amorphous Ga-Zn oxide (Ga:Zn = 1:1), O atom (bonded to 1 Ga and 2 Zn; 2.60 Å from the defect) at interstitial H (charge -1; as H on metal; nearest metals Zn at 1.7 Å, Ga at 1.8 Å, Zn at 2.6 Å, Ga at 2.7 Å and Zn at 2.7 Å) by r²SCAN (remark: such values missed their lab check; a learned potential made the glass; usually not the lowest form at this charge; the sign means little, as η is near 1) → quadrupole coupling C_Q of ¹⁷O -3.41 MHz, field-gradient asymmetry η 0.94
amorphous oxide of In and Ga in the atomic ratio 1:5, O atom (bonded to 3 Ga; 3.70 Å from the defect) (the higher in coupling of 2 such) at an O vacancy holding one H (charge -1; as H on metal; the missing O was bonded to 4 Ga; nearest metals Ga at 1.4 Å, Ga at 1.8 Å, Ga at 2.3 Å, Ga at 2.5 Å and Ga at 3.3 Å) by HSE06 on r2SCAN geometries (remark: such values missed their lab check; a learned potential made the glass; it may ionize in a larger cell; metals trap two of the electrons, and in HSE06 such forms are almost never as stable as charge +1) → quadrupole coupling C_Q of ¹⁷O 6.06 MHz
amorphous oxide of Ga and Zn in the atomic ratio 2:1, O atom (bonded to 2 Ga; 3.48 Å from the defect) at interstitial H (charge -1; as a hydroxyl; nearest metals Ga at 2.5 Å, Ga at 2.5 Å, Ga at 2.6 Å, Ga at 3.0 Å and Ga at 3.1 Å) by r²SCAN (remark: such values missed their lab check; a learned potential made the glass; metals trap two of the electrons; includes a lasting rearrangement of the glass) → quadrupole coupling C_Q of ¹⁷O -5.41 MHz, field-gradient asymmetry η 0.36
a-InGaZnO (In:Ga:Zn = 5:1:3), O atom (neighbours Ga at 1.88 Å (which has 4 O), Zn at 1.89 Å (3 O), Zn at 1.93 Å (4 O); 2.51 Å from the defect) at an O vacancy holding one H (charge -1; as H on metal; the missing O was bonded to 2 In and 2 Zn; nearest metals In at 1.7 Å, In at 2.0 Å, Zn at 2.3 Å, Zn at 2.9 Å and Ga at 3.6 Å) by LAK on r2SCAN geometries (remark: such values missed their lab check; a learned potential made the glass; it may ionize in a larger cell; metals trap two of the electrons, and in HSE06 such forms are almost never as stable as charge +1) → quadrupole coupling C_Q of ¹⁷O 4.68 MHz, field-gradient asymmetry η 0.69